{"formula": "CdMg2O3", "sg": "P-3m1, trigonal", "xc": "DFT-r2SCAN", "formation energy [eV/atom]": -2.36}